Relaxed structures from a DFT study of a Ga vacancy near the interface of SiO2 on the polar faces of Al0.25Ga0.75N

They can include metastable forms and reference structures, such as a clean host or a free molecule. Learned potentials proposed many of the starting structures, and made any amorphous part.

A periodic cell (Al40Ga117H12N150O146Si66, charge +4, net moment 1 μB), relaxed in HSE06:
531
Lattice="11.0371 11.4701 0 -11.9201 11.4701 0 0.8757 -0.6175 24.9292" pbc="T T T"
N -9.143 8.885 0.419
N -2.987 7.186 0.457
N 5.605 7.802 0.497
N -3.288 18.646 0.479
N -2.095 4.158 0.643
N 0.132 6.449 0.645
N -6.83 11.114 0.566
N -2.467 15.602 0.635
N -6.042 7.966 0.65
N -5.637 16.39 0.686
N 5.803 16.357 0.7
N 2.888 17.238 0.674
N -0.221 17.938 0.688
N 1.045 3.408 0.832
N 3.286 5.72 0.782
N -0.749 9.547 0.842
N -3.69 10.332 0.832
N 7.822 10.307 0.82
N 4.637 10.697 0.824
N -4.657 13.387 0.822
N 6.766 13.357 0.818
N 0.626 14.888 0.799
N -1.119 21.051 0.818
N -1.103 1.127 0.903
N 4.039 9.779 0.859
N -10.013 11.924 0.855
N 1.444 11.968 0.884
N -1.493 12.578 0.876
N -7.735 14.177 0.93
N 3.7 14.211 0.88
Ga -3.458 5.422 1.229
Ga -1.225 7.698 1.246
Ga -7.355 9.343 1.19
Ga -3.818 16.871 1.229
Ga 1.522 18.555 1.246
Ga -0.355 4.671 1.311
Al -6.431 6.208 1.339
Al 5.074 6.22 1.346
Ga 7.23 8.449 1.272
Ga -4.263 8.528 1.292
Al -10.382 10.099 1.269
Al 0.902 10.223 1.291
Ga -5.113 11.575 1.346
Ga -8.147 12.338 1.313
Ga -0.738 16.205 1.311
Ga -1.54 19.198 1.256
Ga -2.441 2.411 1.38
Ga 2.82 3.916 1.427
Al 9.552 10.844 1.432
Al -2.016 10.864 1.438
Ga -2.866 13.854 1.367
Ga 2.353 15.548 1.39
Al 0.602 1.662 1.45
Ga 1.803 6.71 1.469
Ga 6.661 11.618 1.485
Al 0.118 13.203 1.459
Ga -5.961 14.662 1.457
Ga 5.48 14.669 1.489
Ga 3.04 12.64 1.566
N 1.137 9.986 3.137
N -3.431 5.458 3.213
N -6.448 6.236 3.243
N -1.198 7.719 3.205
N -4.302 8.499 3.236
N 7.189 8.483 3.224
N -7.349 9.254 3.192
N -10.354 10.008 3.181
N -3.849 16.925 3.202
N 1.562 18.507 3.23
N -1.605 19.208 3.211
N 0.632 1.659 3.305
N 2.825 4.012 3.345
N -0.301 4.7 3.251
N 5.04 6.231 3.251
N 1.964 7.012 3.308
N -2.013 10.808 3.297
N 9.456 10.799 3.292
N -5.123 11.579 3.284
N 6.358 11.566 3.322
N -8.174 12.349 3.272
N 0.219 13.13 3.305
N -2.909 13.879 3.306
N 8.537 13.879 3.314
N 2.394 15.487 3.32
N -0.718 16.174 3.253
N 3.301 12.357 3.367
N -5.976 14.694 3.366
N 5.481 14.686 3.388
N 4.146 9.232 3.587
Ga -1.139 1.131 3.931
Ga 1.044 3.444 3.947
Ga -2.082 4.217 3.92
Al -5.143 5.004 3.914
Al 3.316 5.737 3.938
Ga 0.114 6.467 3.937
Ga -2.975 7.231 3.898
Al 5.512 7.942 3.921
Al -6.043 8.011 3.853
Al -9.068 8.784 3.871
Al 2.345 8.757 3.942
Ga -0.716 9.495 3.869
Ga -3.813 10.287 3.916
Ga -6.886 11.04 3.913
Ga -9.949 11.818 3.875
Ga 1.488 11.805 3.942
Ga -1.582 12.607 3.937
Ga -7.761 14.136 3.941
Ga 0.612 14.937 3.95
Ga -2.492 15.682 3.909
Al -5.559 16.447 3.908
Al 2.846 17.254 3.897
Ga -0.238 17.966 3.873
Ga -3.358 18.691 3.886
Ga -1.1 20.986 3.871
Ga 7.707 10.242 3.954
Ga 4.619 11.073 4.012
Ga -4.681 13.359 3.953
Ga 6.793 13.389 4.003
Ga 3.711 14.212 4.014
N 3.256 5.766 5.813
N -2.942 7.255 5.837
N -6.047 8.038 5.758
N 5.449 8.025 5.807
N 2.4 8.747 5.833
N -0.684 9.519 5.795
N -9.966 11.827 5.808
N 1.509 11.813 5.841
N -2.455 15.693 5.847
N -5.57 16.455 5.795
N 5.899 16.451 5.8
N 2.811 17.238 5.791
N -0.232 17.932 5.833
N -3.373 18.727 5.829
N 1.981 20.226 5.79
N -1.126 20.998 5.804
N 1.008 3.457 5.864
N -2.024 4.221 5.854
N 0.191 6.454 5.863
N -3.836 10.319 5.859
N 7.639 10.316 5.879
N -6.861 11.023 5.866
N 4.619 11.038 5.927
N -1.578 12.593 5.853
N 9.889 12.593 5.852
N -4.705 13.324 5.878
N 6.763 13.322 5.909
N -7.782 14.136 5.867
N 3.688 14.142 5.91
N 0.576 14.926 5.865
Al 1.94 6.974 6.446
Al -7.319 9.268 6.444
Al 1.508 18.471 6.416
Ga 0.634 1.63 6.476
Ga 2.797 3.959 6.462
Al -0.286 4.693 6.471
Ga -3.386 5.474 6.523
Ga 5.038 6.239 6.529
Ga -1.173 7.756 6.482
Ga -4.295 8.519 6.499
Ga 7.212 8.509 6.529
Al 4.163 9.257 6.473
Ga 1.054 10.041 6.5
Ga -2.036 10.793 6.455
Ga 9.459 10.791 6.465
Al -5.138 11.571 6.478
Al 6.356 11.572 6.525
Ga -8.203 12.323 6.475
Ga 3.265 12.336 6.524
Ga 0.183 13.114 6.496
Ga -2.921 13.88 6.457
Ga 8.563 13.878 6.474
Ga -6 14.667 6.487
Ga 5.477 14.682 6.523
Ga 2.347 15.462 6.481
Al -0.718 16.182 6.454
Ga -3.816 16.942 6.515
Ga 4.586 17.735 6.503
Ga -1.59 19.225 6.462
Ga 0.638 21.518 6.457
N -0.286 4.671 8.34
N 1.94 6.962 8.325
N -7.284 9.24 8.35
N -0.721 16.147 8.329
N 1.505 18.442 8.308
N 0.661 1.585 8.408
N 2.821 3.925 8.384
N -1.187 7.781 8.41
N 4.193 9.24 8.367
N -10.396 10.105 8.412
N 1.077 10.104 8.434
N -2.021 10.774 8.376
N 9.454 10.774 8.386
N -5.143 11.588 8.364
N 6.336 11.586 8.4
N -8.234 12.366 8.417
N 3.241 12.367 8.45
N 0.224 13.057 8.42
N -2.925 13.863 8.365
N 8.547 13.861 8.378
N -6.038 14.708 8.429
N 2.38 15.404 8.397
N -1.625 19.25 8.4
N -3.431 5.45 8.463
N -6.404 6.255 8.484
N 5.075 6.25 8.497
N -4.33 8.49 8.451
N 7.154 8.489 8.471
N 5.438 14.707 8.454
N -3.869 16.922 8.457
Ga 2.394 8.762 8.924
Al -7.788 14.153 8.937
Ga -0.303 17.942 8.943
Ga 1.956 20.239 8.913
Ga 1.043 3.393 9.048
Ga -2.052 4.172 9.032
Ga 3.289 5.687 9.043
Ga 0.127 6.466 8.954
Ga -3.806 10.292 9.001
Ga 7.679 10.29 9.027
Ga -6.903 11.051 9.019
Ga -1.599 12.578 8.983
Ga 9.883 12.578 8.985
Ga -4.696 13.386 9.02
Ga 6.782 13.39 9.049
Al 3.684 14.163 8.961
Ga -2.488 15.643 9.019
Ga 2.847 17.173 9.041
Ga -2.955 7.248 9.111
Ga -0.693 9.547 9.104
Ga 4.573 11.049 9.051
Al -9.947 11.849 9.051
Al 1.526 11.85 9.079
Ga 0.601 14.873 9.053
Al -5.582 16.427 9.143
Al 5.89 16.436 9.149
Ga -3.383 18.712 9.117
Ga -1.123 21.015 9.086
Al -6.044 8.017 9.15
Al 5.438 8.013 9.162
N 2.368 8.687 10.838
N -7.822 14.204 10.765
N 3.65 14.209 10.785
N 1.93 20.165 10.84
N -2.038 4.108 10.933
N 0.165 6.488 10.869
N -3.77 10.296 10.91
N 7.708 10.297 10.934
N -1.609 12.59 10.876
N 9.865 12.591 10.878
N -2.477 15.581 10.922
N -0.272 17.963 10.862
N 0.998 3.31 10.985
N 3.213 5.728 11.011
N -2.933 7.245 11.042
N -6.936 11.029 10.995
N 4.536 11.028 11.025
N -9.913 11.867 10.996
N 1.564 11.863 11.014
N -4.654 13.39 10.961
N 6.818 13.391 10.987
N 0.558 14.785 10.987
N 2.77 17.205 11.012
N -3.372 18.715 11.049
N -6.125 8.08 11.135
N 5.353 8.083 11.137
N -0.64 9.585 11.086
N -5.598 16.409 11.098
N 5.879 16.411 11.101
N -1.078 21.056 11.077
Al 1.884 6.957 11.184
Al 1.445 18.435 11.189
Ga -0.275 4.673 11.537
Ga -5.116 11.586 11.506
Ga 6.361 11.585 11.535
Ga -8.098 12.48 11.503
Ga 3.373 12.486 11.532
Al -2.887 13.844 11.55
Ga -0.716 16.149 11.528
Al 0.556 1.536 11.565
Ga 2.759 3.894 11.643
Al -7.522 9.341 11.645
Al 3.946 9.331 11.645
Ga 1.19 10.049 11.597
Ga -10.284 10.059 11.571
Ga -2.038 10.838 11.564
Ga 9.449 10.836 11.56
Al 0.115 13.013 11.567
Al 8.59 13.843 11.563
Ga -6.089 14.555 11.567
Ga 5.382 14.562 11.586
Ga -3.311 5.412 11.67
Ga -1.14 7.742 11.749
Ga -4.251 8.547 11.676
Ga 7.228 8.542 11.691
Ga 2.312 15.376 11.659
Ga -3.751 16.878 11.668
Ga -1.574 19.213 11.746
Ga 4.979 6.223 11.808
Ga 4.535 17.692 11.815
O -6.845 13.446 13.006
O 4.599 13.446 13.026
O -8.77 9.724 13.094
O 2.622 9.693 13.082
O 0.224 0.906 13.164
H 2.817 3.796 13.164
O -0.208 12.412 13.174
O -2.601 13.606 13.237
O 8.884 13.594 13.246
H 2.364 15.283 13.183
O -0.104 5.144 13.271
H -0.932 7.849 13.267
O -4.995 11.391 13.272
O 6.487 11.401 13.302
O -0.552 16.618 13.261
H -1.37 19.325 13.265
O -2.789 5.24 13.38
O -3.945 8.916 13.439
O -3.239 16.699 13.382
O 7.513 8.913 13.458
O 4.956 6.102 13.634
O 4.501 17.487 13.637
O -2.403 11.044 13.7
O 9.065 11.03 13.745
Si -3.987 10.408 14.02
Si 9.854 12.533 13.957
Si -1.624 12.552 13.951
Si 7.479 10.4 14.05
Si -1.407 5.231 14.201
Si -1.852 16.686 14.195
Si -6.743 13.717 14.624
Si 4.738 13.744 14.636
O 2.791 19.127 14.631
O 3.24 7.708 14.721
Si -8.474 9.243 14.669
Si 2.939 9.279 14.671
O 5.921 14.875 14.749
O 4.314 10.087 14.844
O -5.577 14.856 14.804
O -7.079 9.977 14.937
Si 4.12 6.361 14.987
Si 3.669 17.8 14.983
O -8.23 14.152 15.082
O -1.33 3.995 15.235
O 2.989 5.212 15.22
O -1.417 6.546 15.182
O 3.271 14.171 15.159
O -1.763 15.45 15.225
O -1.862 17.994 15.184
O 2.546 16.668 15.313
O -0.845 1.444 15.485
O -4.562 10.476 15.54
O -6.357 12.45 15.529
O 5.167 12.495 15.546
O -1.3 12.911 15.488
O 6.856 10.444 15.562
O 1.139 3.232 15.694
O 1.775 9.59 15.75
O 0.706 14.679 15.718
Si 2.679 3.726 15.781
O -9.618 9.538 15.773
Si -6.111 10.894 15.844
Si 5.311 10.919 15.8
O -3.753 5.556 15.889
Si 2.236 15.182 15.875
O -4.201 17.006 15.915
Si -0.423 2.938 16.013
Si -0.861 14.401 16.019
Si -4.826 15.494 16.1
Si 6.658 15.515 16.053
O -6.461 6.562 16.348
Si -2.574 6.642 16.287
Si -3.016 18.089 16.289
O 5.028 6.535 16.363
O -2.928 8.226 16.526
O 8.568 8.214 16.509
O -0.702 9.691 16.578
O -1.032 21.006 16.595
O 7.668 14.448 16.731
O -3.8 14.434 16.762
Si 0.827 9.433 17.067
O 5.457 15.705 17.127
Si 0.502 20.797 17.1
O -6.001 15.699 17.201
O 3.029 3.741 17.338
Si 9.445 9.322 17.304
Si -2.121 9.386 17.327
O 4.731 10.585 17.271
O -6.579 10.585 17.354
O 2.515 15.17 17.454
O -0.883 3.012 17.578
O 8.639 10.709 17.589
O -1.308 14.506 17.583
Si 5.565 5.724 17.698
O -2.047 6.149 17.741
O -3.004 10.71 17.651
Si 5.122 17.195 17.658
O 0.936 7.967 17.804
O -2.495 17.629 17.755
O 0.679 19.345 17.846
Si -2.439 2.927 18.064
Si -2.856 14.399 18.089
O -10.141 10.479 18.187
O 1.281 10.577 18.151
O -4.589 6.236 18.488
O 6.888 6.235 18.557
Si 3.056 4.609 18.67
O 4.338 5.604 18.744
O 3.947 17.038 18.747
O 1.731 5.538 18.76
O -1.655 8.91 18.812
Si 4.853 11.011 18.812
Si 2.696 16.013 18.797
O -2.099 20.319 18.817
Si -3.086 5.734 18.91
Si -6.609 11.12 18.872
Si 7.981 11.461 18.875
O -3.008 13.026 18.903
O 8.389 13.007 18.863
Si -3.505 17.204 18.942
O 6.406 11.316 19.013
Si -3.529 11.512 18.978
O -7.54 12.449 19.007
O 1.407 16.972 19.025
O -2.921 4.122 19.064
Si 1.254 7.037 19.105
O -3.351 15.597 19.082
O -5.106 11.548 19.198
O 4.022 12.353 19.162
Si 0.999 18.521 19.225
O 4.371 9.699 19.688
Si -10.361 11.061 19.687
Si 1.1 11.123 19.672
O 3.182 3.456 19.786
O 2.515 7.753 19.839
O -7.094 9.897 19.84
O 1.96 1.142 19.853
O 1.597 12.635 19.944
O 2.973 14.858 19.903
O 2.224 19.293 19.949
Si -8.511 13.341 19.962
Si -1.614 9.829 20.148
Si 9.864 9.801 20.125
O -0.417 10.914 20.144
O 11.051 10.877 20.11
Si 3.088 13.269 20.136
O 0.034 6.846 20.176
O 8.499 10.67 20.23
O -0.296 18.435 20.221
O -2.625 6.46 20.279
O -2.944 10.716 20.271
O -2.968 17.892 20.316
Si 3.114 9.079 20.485
Si -8.27 9.157 20.67
O 1.995 10.207 20.669
O -9.491 10.218 20.758
Si -1.332 7.107 20.995
Si -1.681 18.599 20.998
O -1.455 8.699 21.278
O -1.96 20.175 21.292
O -7.83 13.322 21.422
O 3.756 13.149 21.627
O 5.49 11.211 21.676
O 3.473 8.68 22.048
O -7.85 8.753 22.2
O -5.872 11.676 22.224
Ga 6.381 9.877 22.353
O -1.396 6.455 22.531
Si 4.889 12.449 22.525
Si -6.811 12.911 22.558
O -1.604 18.007 22.553
O 6.075 8.176 22.741
O 1.271 7.336 23.014
O -0.006 4.202 23.243
O -5.375 8.748 23.18
O -6.034 14.197 23.221
O 4.909 15.633 23.208
O 1.15 18.84 23.243
O -2.723 4.068 23.327
O 2.776 4.846 23.3
Si 2.623 8.12 23.282
O 1.322 11.812 23.314
O -1.331 13.338 23.299
O 5.992 13.327 23.308
O -3.051 15.238 23.251
O -0.396 15.808 23.285
O 2.344 16.205 23.32
O -4.165 17.511 23.286
O -1.341 1.869 23.397
O 5.42 5.667 23.379
O -4.089 6.295 23.361
O 1.535 0.91 23.508
O -2.784 8.349 23.549
Ga -5.415 10.509 23.503
O 7.534 10.597 23.516
O 4.277 18.111 23.477
Si 2.285 19.914 23.525
Ga 1.083 5.578 23.564
Si -2.534 6.77 23.637
O 8.669 8.26 23.574
O -1.079 10.251 23.645
O 10.233 10.375 23.553
O -3.638 10.961 23.571
Ga 0.797 17.099 23.648
Si 6.435 6.963 23.721
O -9.459 9.92 23.671
O 4.002 11.629 23.734
O -7.804 12.216 23.711
Si -1.576 14.848 23.739
Ga 6.565 15.154 23.66
Ga -4.772 15.455 23.686
Si -2.719 18.21 23.682
Si -1.306 3.428 23.753
Si -5.315 7.312 23.796
Ga -0.438 11.921 23.817
Si 3.799 16.586 23.795
Ga -0.196 0.581 23.851
Si 3.948 5.58 24.045
Si 8.831 9.796 23.992
Si -2.589 9.861 23.996
Si -9.19 11.469 24.029
Si 2.512 11.149 24.081
O 3.524 7.182 24.301
O 2.425 9.453 24.305
H 1.946 2.748 24.738
H -3.765 12.711 24.73
H 7.575 12.695 24.725
H 1.532 14.304 24.705
H -0.272 20.5 24.727
H 0.025 9.023 24.753
H 4.673 13.54 24.793
H -6.794 13.659 24.847
